Relaxed structures from a DFT study of an O vacancy near the interface of HfO2 on Ga-terminated GaAs(001)

They can include metastable forms and reference structures, such as a clean host or a free molecule. Learned potentials proposed many of the starting structures, and made any amorphous part.

A periodic cell (As80Ga96H4Hf76O173, charge +2), relaxed in HSE06:
429
Lattice="11.3358 11.3358 0 -11.3358 11.3358 0 0.2078 -0.655 27.7449" pbc="T T T"
Ga -8.084 10.874 0.001
Ga -5.878 8.323 0.24
Ga 5.576 8.362 0.236
Ga 3.406 10.892 0.191
Ga -3.022 11.725 0.25
Ga 8.303 11.753 0.356
Ga 5.916 14.044 0.416
Ga -0.28 14.408 0.377
Ga 2.401 16.99 0.386
Ga 0.266 19.634 0.409
Ga -0.204 3.201 0.547
Ga 2.565 5.6 0.472
Ga -5.436 14.038 0.462
Ga 0.432 8.194 0.578
Ga -2.669 16.945 0.747
Ga -2.645 5.624 0.783
As -4.175 9.8 1.515
As 7.193 9.828 1.581
As -9.734 9.892 1.649
As -7.061 12.612 1.561
As 4.349 12.658 1.648
As 4.255 6.942 1.75
As 4.132 18.257 1.721
As -1.404 1.485 1.82
As 1.703 9.859 1.756
As -1.397 12.733 1.759
As -4.207 4.203 1.919
As -4.185 15.515 1.941
As 1.329 15.471 1.869
As -1.231 18.442 1.943
As 1.417 4.189 1.997
As -1.208 7.095 2.008
Ga -5.59 11.204 3.024
Ga 5.787 11.224 3.1
Ga -11.218 11.301 3.075
Ga 0.135 11.274 3.083
Ga 2.906 14.055 3.131
Ga -5.685 5.648 3.199
Ga 5.712 5.632 3.237
Ga -2.769 8.571 3.163
Ga 8.595 8.551 3.183
Ga -8.381 14.002 3.156
Ga 2.847 19.757 3.179
Ga -2.779 2.81 3.333
Ga 2.93 8.383 3.252
Ga -2.753 14.084 3.293
Ga 0.093 5.642 3.444
Ga 0.073 16.953 3.354
As -7.011 9.839 4.533
As -4.194 7.069 4.551
As 7.173 7.067 4.584
As 4.367 9.845 4.587
As -1.297 9.912 4.577
As 10.048 9.92 4.58
As -4.211 12.612 4.568
As 7.146 12.643 4.616
As -9.835 12.652 4.582
As 1.499 12.663 4.572
As -7.014 15.484 4.598
As 4.296 15.497 4.588
As -1.363 4.196 4.74
As -1.363 15.514 4.697
As 1.519 18.366 4.69
As 1.556 7.039 4.752
Ga 0.101 2.729 6.044
Ga -5.608 8.448 5.996
Ga 5.763 8.441 6.032
Ga -8.423 11.225 6.002
Ga 2.915 11.24 6.008
Ga -2.747 11.275 6.017
Ga 8.61 11.279 6.034
Ga -5.576 14.07 6.005
Ga 0.095 14.074 6.033
Ga 5.739 14.092 6.015
Ga 0.069 19.795 6.042
Ga -2.819 5.643 6.053
Ga 2.954 5.558 6.085
Ga 0.069 8.474 6.056
Ga 2.93 16.921 6.061
Ga -2.798 16.953 6.053
As 1.515 4.136 7.448
As -1.359 7.033 7.438
As -4.173 9.841 7.41
As 7.185 9.85 7.43
As -6.998 12.653 7.404
As 4.337 12.664 7.419
As 1.51 15.484 7.438
As -1.351 18.361 7.437
As -1.315 1.336 7.476
As -4.191 4.176 7.473
As -6.982 7.015 7.458
As 4.369 7.004 7.47
As -9.836 9.84 7.478
As 1.501 9.853 7.485
As -1.33 12.675 7.459
As -4.187 15.498 7.469
Ga 2.962 2.735 8.839
Ga 0.068 5.566 8.806
Ga -2.786 8.429 8.848
Ga -5.583 11.254 8.836
Ga 5.762 11.26 8.844
Ga 2.954 14.088 8.841
Ga 0.069 16.904 8.813
Ga 0.081 -0.086 8.915
Ga -2.737 2.751 8.89
Ga -5.588 5.606 8.908
Ga 5.752 5.587 8.915
Ga -8.42 8.405 8.895
Ga 2.924 8.404 8.89
Ga 8.565 8.426 8.854
Ga 0.066 11.258 8.906
Ga -2.741 14.083 8.89
As 1.501 6.909 10.243
As 1.57 1.341 10.268
As 4.331 4.139 10.307
As -1.308 4.185 10.292
As -4.164 7.036 10.319
As 7.173 7.034 10.307
As -6.969 9.842 10.284
As -1.412 9.834 10.282
As 4.372 9.842 10.283
As 9.938 9.831 10.292
As -4.175 12.641 10.287
As 7.178 12.64 10.293
As 1.56 12.68 10.261
As -1.32 15.527 10.29
As 4.336 15.494 10.299
As 1.492 18.253 10.257
Ga 0.018 8.323 11.553
Ga 0.183 14.126 11.64
Ga 0.006 19.656 11.588
Ga 0.206 2.797 11.656
Ga 2.884 5.507 11.747
Ga -2.729 5.61 11.701
Ga -8.363 11.273 11.704
Ga 2.97 11.274 11.693
Ga -5.57 14.059 11.711
Ga 5.775 14.071 11.689
Ga 2.889 16.857 11.742
Ga -2.744 16.954 11.7
Ga -5.569 8.467 11.758
Ga 5.772 8.456 11.753
Ga -2.873 11.173 11.778
Ga 8.49 11.175 11.793
As -1.233 1.342 12.932
As -9.826 9.708 12.872
As 1.51 9.699 12.855
As -1.267 12.672 12.912
As -4.138 4.191 13.121
As -6.993 6.993 13.069
As -1.349 7.004 13.147
As 4.341 6.98 13.053
As -4.159 15.547 13.117
As -6.954 12.68 13.204
As 4.39 12.701 13.176
As 1.521 15.428 13.247
As -1.395 18.349 13.172
As 1.524 4.098 13.288
As -4.289 9.813 13.366
As 7.071 9.79 13.357
Ga -0.177 10.867 14.06
Ga 11.178 10.876 14.105
Ga -2.726 2.612 14.304
Ga -2.762 13.95 14.271
Ga 2.784 8.278 14.373
Ga 2.761 19.608 14.382
Ga 5.577 5.459 14.486
Ga 0.273 5.829 14.518
Ga 5.584 16.776 14.459
Ga 0.256 17.142 14.457
Ga -2.622 8.486 14.64
Ga 3.258 14.3 14.648
Ga 3.264 2.941 14.684
Ga 8.699 8.486 14.735
Ga 6.028 11.653 14.683
Ga -5.371 11.633 14.781
O -1.521 9.935 14.957
O 9.827 9.938 14.986
O 7.627 12.558 14.954
O -3.836 12.651 14.975
O 1.593 18.315 15.039
O 1.664 6.947 15.086
O 4.303 4.346 15.33
O 4.281 15.712 15.302
H 3.335 9.24 15.466
H -8.043 9.271 15.488
O 0.557 11.187 15.732
O -10.743 11.169 15.782
O -2.304 2.93 16.127
O -2.287 14.273 16.062
O -5.333 5.971 16.184
O 5.955 6.052 16.201
O -8.2 13.269 16.199
O 3.119 13.371 16.198
O -0.197 16.722 16.242
O -0.28 5.431 16.282
O -3.04 7.726 16.32
O 8.219 7.774 16.419
O -0.362 8.114 16.5
O 5.834 12.163 16.49
O -0.466 19.399 16.516
O -5.512 12.053 16.624
O -5.796 8.971 16.722
O 5.548 9.075 16.806
Hf -0.856 10.163 16.947
Hf 10.488 10.143 16.975
Hf 1.663 12.219 17.014
O 3.438 18.49 17.04
O 0.775 2.729 17.147
Hf 1.472 7.027 17.138
O 3.341 11.104 17.13
Hf -9.653 12.205 17.085
Hf 7.83 12.727 17.063
Hf -3.513 12.767 17.051
O 0.765 14.053 17.144
Hf 1.362 18.245 17.096
O 3.535 7.234 17.174
O -2.57 11.123 17.226
Hf -0.914 3.809 17.292
Hf 4.249 5.231 17.255
O 8.765 11.084 17.265
Hf -0.919 15.132 17.269
Hf 4.25 16.528 17.25
Hf -4.816 7.481 17.402
O -7.962 11.061 17.434
Hf 6.413 7.53 17.521
O 2.213 5.131 17.606
O 2.219 16.408 17.62
Hf -7.548 9.113 17.67
O 1.689 20.236 17.735
O 1.759 8.966 17.824
Hf 3.859 9.32 17.824
Hf -1.542 7.273 17.863
Hf -1.623 18.643 17.937
Hf 4.555 12.682 17.961
Hf -6.786 12.738 18.101
O 0.055 0.228 18.241
O 0.052 11.58 18.195
O -2.057 5.263 18.339
O -7.28 14.781 18.282
O 4.114 14.779 18.286
O -2.068 16.614 18.294
O -2.179 13.653 18.594
O -2.186 2.202 18.685
O 5.363 5.997 18.732
O -5.99 6.137 18.678
O -1.021 9.112 18.735
O 6.554 13.22 18.696
O -4.778 13.289 18.673
Hf 1.966 3.573 18.848
Hf 1.994 14.826 18.838
O -1.027 20.447 18.763
O 0.245 6.911 18.855
O -3.378 7.747 18.869
O 0.22 18.22 18.861
O 7.902 7.783 18.97
O 2.515 12.815 18.951
O -8.945 12.894 19.033
O 4.907 11.057 19.127
O -0.073 3.818 19.211
O -0.064 15.158 19.177
O 5.019 8.396 19.346
O -6.397 8.591 19.313
Hf 0.928 20.259 19.617
Hf 0.886 8.93 19.671
O -6.7 11.693 19.808
Hf -0.764 12.429 19.84
Hf -0.707 1.077 19.925
O 2.578 18.599 20.013
O 2.55 7.279 20.087
O -8.675 10.031 20.146
O 2.704 10.043 20.112
Hf -1.689 4.678 20.235
Hf -1.699 15.982 20.172
Hf -3.689 13.437 20.341
Hf 7.68 13.436 20.34
O -2.539 11.761 20.439
Hf 4.523 6.698 20.528
Hf -6.794 6.753 20.521
O 2.284 4.553 20.608
O 2.299 15.853 20.566
O 0.21 10.711 20.679
O 0.093 21.968 20.671
Hf -3.39 8.044 20.808
Hf 4.776 9.921 20.779
Hf -6.513 9.979 20.848
O 8.899 11.808 20.765
O -3.611 4.073 20.851
Hf 7.941 7.965 20.916
O -3.606 15.427 20.855
O 0.795 13.185 21.012
O -2.075 6.512 21.133
Hf -8.866 11.839 21.077
O -1.608 14.033 21.082
O -2.023 17.842 21.074
O 0.805 1.772 21.164
O -1.552 2.753 21.151
O -4.569 9.694 21.227
Hf 2.278 11.747 21.174
O 5.064 4.719 21.335
O -4.857 6.803 21.343
O 6.447 6.763 21.344
O 5.051 16.091 21.269
O 6.699 9.603 21.382
Hf 1.479 17.627 21.428
Hf 1.465 6.377 21.534
O 0.46 8.155 21.529
O -0.181 16.35 21.521
O 0.498 19.428 21.454
O -0.163 5.071 21.576
O -2.088 9.367 21.63
O -7.712 13.499 21.741
O 3.524 13.477 21.72
O 9.2 9.428 21.754
O 6.642 12.443 21.791
O -4.617 12.474 21.878
O -6.929 8.309 21.959
O 4.376 8.286 21.956
O 4.137 11.211 22.154
Hf 3.434 15.37 22.229
Hf 3.42 4.055 22.252
Hf -3.256 10.922 22.273
Hf 7.863 10.863 22.285
Hf -4.652 4.948 22.43
O -7.26 11.142 22.409
Hf -0.067 14.408 22.441
O 3.252 17.515 22.386
Hf -0.031 3.113 22.524
O 3.246 6.174 22.465
Hf -4.626 16.264 22.456
Hf -0.177 21.007 22.501
Hf -0.265 9.836 22.637
O -9.773 10.761 22.731
O 1.604 10.746 22.782
Hf -1.292 6.306 23.11
Hf -1.266 17.556 23.084
O -1.428 11.505 23.152
O 1.656 15.174 23.181
O 1.683 3.831 23.271
O -3.325 17.611 23.291
O -3.341 6.172 23.388
Hf -6.45 12.85 23.357
Hf 4.731 12.764 23.38
O 0.74 17.692 23.446
O -1.428 15.506 23.527
O -1.381 4.234 23.596
O 0.696 6.419 23.553
O -4.907 14.395 23.579
O 6.414 14.374 23.566
O -1.23 8.301 23.74
O -1.092 19.536 23.699
Hf -7.125 7.567 23.849
Hf 4.215 7.626 23.863
O -5.809 5.595 24.031
O 0.377 13.265 24.017
O 0.285 1.949 24.141
O 5.636 5.668 24.082
O -3.607 10.203 24.079
O 3.987 3.467 24.21
O 7.979 10.287 24.213
O 3.915 14.733 24.197
O -6.798 9.635 24.438
Hf -8.577 10.476 24.384
O 10.79 10.581 24.363
O 2.302 19.7 24.363
O 6.146 8.04 24.457
O 2.342 8.292 24.51
O 4.412 9.747 24.464
O 3.051 12.413 24.509
O -8.258 12.534 24.506
O -5.211 7.897 24.558
Hf 2.471 10.369 24.694
O 6.038 11.969 24.733
O 0.158 10.198 24.786
O -5.358 12.037 24.835
Hf 2.018 2.933 25.133
Hf 1.911 14.28 25.072
Hf -0.755 12.03 25.153
O -1.706 17.538 25.246
O 3.319 17.522 25.226
O 3.401 6.155 25.253
O -1.688 6.292 25.322
Hf -3.901 6.475 25.345
Hf -5.01 9.725 25.329
Hf 6.251 9.827 25.315
O -2.168 13.473 25.316
Hf 7.177 13.685 25.333
Hf -3.886 17.849 25.272
Hf 1.362 18.053 25.317
O -2.116 2.123 25.371
Hf 1.45 6.588 25.428
Hf -4.168 13.677 25.392
Hf 9.75 9.035 25.455
O -3.567 15.719 25.516
O 0.627 15.907 25.527
Hf -0.629 0.844 25.58
O -3.515 4.349 25.561
Hf -1.411 4.287 25.611
O 0.664 4.589 25.602
Hf -1.41 8.794 25.636
Hf -1.441 15.551 25.568
Hf 4.809 4.726 25.718
Hf 4.712 16.039 25.697
O -3.347 8.353 26.135
O 7.957 8.399 26.107
O -8.922 10.561 26.319
O -0.006 19.435 26.375
O 0.117 7.925 26.549
O -1.768 10.67 26.474
O 0.51 13.153 26.454
O 2.49 10.596 26.607
O 5.718 14.367 26.579
O 3.067 15.259 26.65
O 0.718 1.891 26.668
O 3.142 3.913 26.677
O -5.487 6.208 26.702
O 5.898 6.303 26.68
O 9.707 10.719 26.696
O -5.59 14.42 26.663
O -6.296 9.252 27.148
O 5.163 9.313 27.14
O -3.993 12.325 27.239
O 7.331 12.282 27.215
O 1.649 17.735 27.41
H -3.083 5.951 27.473
O 1.799 6.333 27.524
H -3.117 17.276 27.453
O -1.261 3.78 27.616
O -1.31 15.088 27.58

A periodic cell (As80Ga96H4Hf76O173, charge +1, net moment 1 μB), relaxed in HSE06:
429
Lattice="11.3358 11.3358 0 -11.3358 11.3358 0 0.2078 -0.655 27.7449" pbc="T T T"
Ga -8.053 10.865 0.097
Ga -5.861 8.322 0.234
Ga 5.567 8.353 0.215
Ga 3.425 10.884 0.168
Ga -3.024 11.711 0.237
Ga 8.287 11.729 0.343
Ga -5.43 14.026 0.447
Ga 5.918 14.038 0.423
Ga -0.277 14.401 0.366
Ga 2.458 16.936 0.419
Ga -0.239 3.171 0.533
Ga 2.551 5.582 0.457
Ga 0.328 19.563 0.487
Ga 0.427 8.186 0.569
Ga -2.65 5.622 0.791
Ga -2.662 16.928 0.753
As -4.164 9.791 1.519
As 7.19 9.805 1.578
As -7.037 12.616 1.598
As 4.247 6.929 1.735
As -9.71 9.858 1.708
As 1.709 9.852 1.74
As 4.354 12.642 1.65
As -1.396 12.723 1.748
As 4.167 18.244 1.736
As -1.41 1.449 1.816
As -4.197 4.187 1.932
As 1.336 15.439 1.88
As -4.183 15.498 1.937
As 1.403 4.162 1.976
As -1.202 7.086 2.012
As -1.225 18.407 1.975
Ga -5.569 11.192 3.04
Ga 5.792 11.206 3.098
Ga -11.217 11.283 3.088
Ga 0.14 11.263 3.071
Ga 2.914 14.029 3.139
Ga -5.665 5.633 3.214
Ga 5.708 5.623 3.224
Ga 2.929 8.372 3.239
Ga 8.595 8.538 3.186
Ga -2.76 8.56 3.167
Ga -8.389 14.002 3.163
Ga 2.875 19.721 3.213
Ga -2.772 2.785 3.332
Ga -2.748 14.069 3.289
Ga 0.099 5.623 3.435
Ga 0.087 16.922 3.373
As -6.993 9.827 4.548
As -4.181 7.061 4.562
As 7.171 7.053 4.581
As 4.366 9.83 4.582
As -1.29 9.907 4.576
As 10.048 9.904 4.588
As -9.834 12.642 4.587
As -4.198 12.604 4.579
As 1.501 12.644 4.576
As 7.148 12.626 4.618
As -7.014 15.48 4.597
As 4.302 15.483 4.592
As -1.358 4.18 4.737
As 1.558 7.026 4.744
As -1.361 15.491 4.705
As 1.528 18.341 4.709
Ga 0.105 2.722 6.047
Ga -5.593 8.438 6.008
Ga 5.763 8.432 6.029
Ga 0.075 8.463 6.05
Ga -8.416 11.216 6.005
Ga 2.919 11.225 6.008
Ga -2.734 11.267 6.022
Ga 8.612 11.268 6.039
Ga -5.572 14.066 6.003
Ga 0.101 14.057 6.038
Ga 5.746 14.079 6.016
Ga -2.795 16.942 6.05
Ga 0.075 19.782 6.045
Ga -2.809 5.63 6.054
Ga 2.957 5.555 6.086
Ga 2.942 16.901 6.074
As 1.519 4.132 7.448
As -1.352 7.027 7.437
As -4.163 9.838 7.416
As 7.184 9.841 7.431
As -6.992 12.649 7.404
As 4.34 12.654 7.417
As 1.513 15.471 7.443
As -1.35 18.351 7.436
As -1.313 1.33 7.479
As -4.187 4.167 7.473
As -6.975 7.006 7.463
As 4.371 7.001 7.472
As -9.831 9.833 7.479
As 1.504 9.843 7.484
As -1.322 12.665 7.467
As -4.183 15.492 7.47
Ga 2.968 2.733 8.837
Ga 0.072 5.563 8.808
Ga -2.778 8.424 8.849
Ga -5.575 11.253 8.838
Ga 5.764 11.254 8.845
Ga 2.961 14.078 8.841
Ga 0.073 16.898 8.813
Ga 0.085 -0.091 8.915
Ga -2.734 2.746 8.893
Ga -5.58 5.599 8.911
Ga 5.757 5.586 8.915
Ga -8.414 8.4 8.896
Ga 2.926 8.399 8.894
Ga 8.568 8.419 8.852
Ga 0.074 11.249 8.911
Ga -2.735 14.08 8.892
As 1.499 6.91 10.246
As 1.575 1.34 10.263
As 4.334 4.142 10.302
As -1.308 4.186 10.292
As -4.159 7.036 10.317
As 7.176 7.034 10.308
As -6.964 9.841 10.282
As -1.406 9.828 10.283
As 4.373 9.84 10.284
As 9.94 9.826 10.288
As -4.168 12.641 10.288
As 7.178 12.639 10.293
As 1.567 12.675 10.259
As -1.315 15.526 10.292
As 4.337 15.491 10.297
As 1.495 18.25 10.255
Ga 0.21 2.797 11.649
Ga 0.016 8.319 11.566
Ga 0.197 14.128 11.638
Ga 0.011 19.655 11.586
Ga 2.886 5.51 11.743
Ga -2.727 5.616 11.704
Ga -8.357 11.274 11.701
Ga 2.97 11.27 11.697
Ga -5.564 14.067 11.704
Ga 5.775 14.073 11.69
Ga 2.895 16.858 11.742
Ga -2.737 16.958 11.702
Ga -5.565 8.465 11.758
Ga 5.774 8.457 11.755
Ga -2.862 11.173 11.778
Ga 8.491 11.171 11.788
As -1.23 1.338 12.916
As -9.819 9.707 12.864
As 1.51 9.697 12.859
As -1.251 12.674 12.904
As 4.337 6.985 13.049
As -4.148 4.208 13.115
As -6.995 6.997 13.068
As -4.159 15.557 13.115
As -1.356 7.007 13.161
As -6.949 12.693 13.19
As 4.387 12.703 13.171
As 1.526 15.435 13.248
As -1.386 18.351 13.173
As 1.52 4.108 13.278
As -4.278 9.811 13.358
As 7.074 9.793 13.355
Ga -0.171 10.87 14.067
Ga 11.185 10.877 14.095
Ga -2.724 2.626 14.268
Ga -2.74 13.969 14.253
Ga 2.785 8.282 14.384
Ga 2.768 19.62 14.393
Ga 5.573 5.472 14.487
Ga 0.272 5.832 14.528
Ga 5.582 16.795 14.475
Ga 0.267 17.152 14.469
Ga 3.265 14.307 14.649
Ga 3.263 2.961 14.665
Ga -2.627 8.49 14.669
Ga 8.704 8.49 14.735
Ga -5.346 11.648 14.743
Ga 6.02 11.656 14.681
O -3.796 12.647 14.936
O 7.605 12.591 14.924
O -1.515 9.938 14.957
O 9.832 9.942 14.971
O 1.661 6.955 15.09
O 1.606 18.322 15.051
O 4.298 4.363 15.322
O 4.284 15.718 15.308
H -8.031 9.275 15.487
H 3.352 9.252 15.455
O 0.562 11.197 15.735
O -10.736 11.173 15.766
O -2.271 14.294 16.044
O -2.291 2.953 16.073
O -5.358 6.014 16.195
O 5.941 6.073 16.197
O -8.208 13.29 16.169
O 3.121 13.357 16.183
O -0.192 16.73 16.244
O -0.267 5.433 16.287
O -3.07 7.754 16.347
O 8.21 7.792 16.412
O -0.386 8.111 16.502
O 5.834 12.16 16.483
O -0.471 19.409 16.513
O -5.489 12.087 16.569
O -5.825 9.01 16.765
O 5.512 9.097 16.84
Hf -0.85 10.167 16.954
Hf 10.491 10.165 16.967
Hf 1.667 12.227 17.024
Hf -3.491 12.787 17.021
Hf 7.834 12.766 17.028
O 0.785 2.743 17.146
Hf 1.452 7.018 17.147
Hf -9.645 12.216 17.07
Hf 1.361 18.272 17.113
O 3.435 18.521 17.085
O 3.513 7.251 17.192
O -2.56 11.135 17.214
O 3.339 11.103 17.166
O 8.774 11.125 17.221
O 0.776 14.066 17.159
Hf -0.922 3.798 17.298
Hf 4.24 5.239 17.26
Hf -0.913 15.144 17.278
Hf 4.238 16.546 17.262
Hf -4.86 7.514 17.449
O -7.959 11.077 17.359
Hf 6.397 7.551 17.519
O 2.21 5.133 17.616
O 2.21 16.43 17.635
Hf -7.567 9.156 17.742
O 1.673 20.261 17.747
O 1.729 8.974 17.814
Hf -1.564 7.288 17.877
Hf 3.824 9.318 17.882
Hf -1.628 18.666 17.941
Hf -6.758 12.74 18.043
Hf 4.56 12.689 17.961
O 0.038 0.272 18.208
O 0.057 11.585 18.198
O -2.057 5.281 18.331
O -7.275 14.793 18.271
O 4.095 14.785 18.28
O -2.068 16.63 18.294
O -2.178 2.302 18.608
O 6.548 13.271 18.648
O -4.746 13.369 18.608
O -2.146 13.656 18.574
O 5.351 6.019 18.731
O -6 6.111 18.698
O -1.024 9.125 18.741
Hf 1.972 3.551 18.844
O -1.022 20.479 18.757
O 0.232 6.92 18.867
O -3.39 7.765 18.89
Hf 1.99 14.844 18.854
O 0.206 18.24 18.87
O 7.893 7.798 18.951
O 2.509 12.829 18.962
O -8.899 12.875 19.008
O -0.071 3.823 19.21
O 4.924 11.112 19.177
O -0.064 15.184 19.187
O -6.365 8.538 19.325
O 5.034 8.413 19.374
O -6.465 11.569 19.6
Hf 0.916 20.276 19.644
Hf 0.886 8.938 19.675
Hf -0.754 12.441 19.841
Hf -0.736 1.086 19.896
O 2.556 18.638 20.037
O 2.539 7.294 20.078
O 2.724 10.046 20.081
O -8.618 10.052 20.075
Hf -1.698 4.671 20.219
Hf -1.71 16.003 20.176
Hf -3.691 13.437 20.309
Hf 7.662 13.443 20.3
O -2.528 11.768 20.423
Hf 4.507 6.705 20.536
Hf -6.806 6.766 20.539
O 8.814 11.758 20.477
O 2.277 4.568 20.587
O 2.283 15.89 20.577
O 0.209 22.027 20.648
O 0.224 10.72 20.678
O -3.617 4.09 20.847
Hf -3.387 8.04 20.831
Hf 4.837 9.943 20.809
Hf -6.481 10.003 20.816
O -3.618 15.423 20.847
Hf 7.906 7.988 20.897
O 0.802 13.195 21.023
O 0.788 1.821 21.125
O -1.603 2.716 21.12
O -2.064 6.51 21.125
Hf -8.981 11.778 21.121
O -1.606 14.049 21.079
O -2.059 17.846 21.076
Hf 2.294 11.748 21.156
O 5.032 4.705 21.325
O -4.865 6.796 21.339
O -4.556 9.681 21.259
O 5.037 16.098 21.292
O 6.423 6.754 21.361
O 6.735 9.634 21.409
Hf 1.446 6.367 21.512
O 0.459 8.157 21.53
O -0.189 16.385 21.529
Hf 1.453 17.683 21.456
O 0.467 19.484 21.488
O -0.181 5.04 21.579
O -2.077 9.376 21.63
O 9.225 9.376 21.643
O -7.785 13.481 21.725
O 3.518 13.493 21.719
O 6.725 12.469 21.807
O -4.596 12.488 21.855
O -6.929 8.32 21.968
O 4.363 8.3 21.959
Hf 3.383 4.035 22.231
Hf 8.02 10.915 22.249
O 4.146 11.233 22.157
Hf 3.409 15.385 22.227
Hf -3.255 10.934 22.265
O -7.239 11.177 22.292
Hf -4.653 4.955 22.424
Hf -0.067 14.432 22.439
Hf -4.656 16.252 22.439
O 3.231 17.535 22.407
Hf -0.092 3.066 22.52
O 3.224 6.173 22.452
Hf -0.259 9.837 22.636
Hf -0.253 21.11 22.562
O -9.768 10.762 22.748
O 1.618 10.742 22.772
Hf -1.298 6.291 23.105
Hf -1.29 17.597 23.076
O 1.636 3.803 23.247
O -1.43 11.504 23.157
O 1.646 15.195 23.206
O -3.344 17.57 23.298
O -3.352 6.214 23.365
Hf -6.542 12.804 23.368
Hf 4.735 12.783 23.387
O 0.689 6.408 23.542
O -1.421 15.535 23.533
O 0.703 17.729 23.48
O -1.418 4.225 23.593
O -4.964 14.384 23.587
O 6.39 14.376 23.58
O -1.227 8.298 23.735
O -1.186 19.591 23.698
Hf -7.167 7.605 23.851
Hf 4.206 7.623 23.856
O -5.778 5.615 24.049
O 0.362 13.282 24.014
O 0.288 1.913 24.133
O 5.602 5.661 24.068
O -3.649 10.229 24.073
O 3.93 3.441 24.203
O 7.97 10.34 24.181
O 3.913 14.741 24.193
O 6.147 8.034 24.435
O 2.283 19.663 24.445
O 2.334 8.287 24.517
O -6.91 9.714 24.46
O 4.413 9.74 24.456
Hf -8.761 10.418 24.547
O 3.035 12.429 24.509
O -8.302 12.48 24.517
O -5.273 7.953 24.565
O -0.156 21.723 24.618
Hf 2.479 10.366 24.684
O 0.162 10.203 24.78
O -5.397 12.03 24.839
O 5.995 11.987 24.772
Hf 1.977 2.926 25.111
Hf -0.763 12.029 25.141
Hf 1.918 14.26 25.073
O 3.381 6.139 25.247
O 3.328 17.487 25.222
O -1.709 6.292 25.313
Hf -3.934 6.505 25.313
Hf -5.083 9.792 25.311
Hf 6.285 9.834 25.27
O -2.183 13.477 25.306
Hf 7.171 13.675 25.331
O -1.725 17.575 25.257
Hf -3.91 17.858 25.257
O -2.131 2.131 25.379
Hf 1.433 6.58 25.417
Hf -4.19 13.673 25.36
Hf 1.372 17.956 25.365
Hf -0.65 0.794 25.534
O -3.577 15.719 25.509
Hf -1.503 20.262 25.543
Hf -1.45 4.279 25.612
O -3.543 4.365 25.55
O 0.642 4.569 25.592
Hf -1.426 8.786 25.629
Hf -1.471 15.564 25.561
O 0.618 15.91 25.551
Hf 4.785 4.707 25.695
Hf 4.732 16.028 25.688
O -3.362 8.361 26.116
O 7.956 8.396 26.098
O 0.516 13.143 26.45
O 0.103 7.915 26.546
O -8.956 10.571 26.478
O -1.767 10.667 26.467
O 0.027 19.328 26.458
O 2.499 10.6 26.6
O 5.726 14.369 26.598
O 0.648 1.85 26.651
O 3.124 3.894 26.668
O -5.49 6.22 26.701
O 5.882 6.289 26.666
O 9.651 10.688 26.664
O -5.596 14.408 26.652
O 3.082 15.235 26.652
O 5.173 9.307 27.127
O -6.293 9.26 27.166
O -4.011 12.292 27.224
O 7.326 12.276 27.228
H -3.094 5.944 27.486
O 1.784 6.318 27.516
H -3.116 17.263 27.47
O 1.708 17.688 27.465
O -1.274 3.777 27.621
O -1.308 15.079 27.572
